binary-encounter-Bethe (BEB) theory on G0W0 levels//ωB97X-D3(BJ) predicts that gaseous ZnF2 (name: zinc difluoride) (remark: not checked against measurements) has a total ionisation cross section σ_ion for 200 eV electrons of 5.14 Å², a total ionisation cross section σ_ion for 500 eV electrons of 3.67 Å² and a total ionisation cross section σ_ion for 1000 eV electrons of 2.45 Å². binary-encounter-Bethe (BEB) theory on G0W0 levels//ωB97X-D3(BJ) predicts that gaseous SO2F2 (name: sulfuryl fluoride) (remark: not checked against measurements) has a total ionisation cross section σ_ion for 200 eV electrons of 6.56 Å², a total ionisation cross section σ_ion for 500 eV electrons of 4.30 Å² and a total ionisation cross section σ_ion for 1000 eV electrons of 2.72 Å². binary-encounter-Bethe (BEB) theory on G0W0 levels//ωB97X-D3(BJ) gives gaseous CH2FCN (name: fluoroacetonitrile) (remark: not checked against measurements) a total ionisation cross section σ_ion for 200 eV electrons of 5.66 Å², a total ionisation cross section σ_ion for 500 eV electrons of 3.53 Å² and a total ionisation cross section σ_ion for 1000 eV electrons of 2.20 Å². binary-encounter-Bethe (BEB) theory on G0W0 levels//ωB97X-D3(BJ) predicts that gaseous GeFCl3 (name: trichlorofluorogermane) (remark: not checked against measurements) has a total ionisation cross section σ_ion for 200 eV electrons of 10.2 Å², a total ionisation cross section σ_ion for 500 eV electrons of 5.99 Å² and a total ionisation cross section σ_ion for 1000 eV electrons of 3.63 Å². binary-encounter-Bethe (BEB) theory on G0W0 levels//ωB97X-D3(BJ) gives gaseous PO2(OH) (name: hydroxodioxophosphorus) (remark: not checked against measurements) a total ionisation cross section σ_ion for 200 eV electrons of 6.25 Å², a total ionisation cross section σ_ion for 500 eV electrons of 3.91 Å² and a total ionisation cross section σ_ion for 1000 eV electrons of 2.43 Å². binary-encounter-Bethe (BEB) theory on G0W0 levels//ωB97X-D3(BJ) gives gaseous AsOF2 (name: difluorooxoarsenic) (remark: not checked against measurements) a total ionisation cross section σ_ion for 200 eV electrons of 5.99 Å², a total ionisation cross section σ_ion for 500 eV electrons of 3.84 Å² and a total ionisation cross section σ_ion for 1000 eV electrons of 2.42 Å².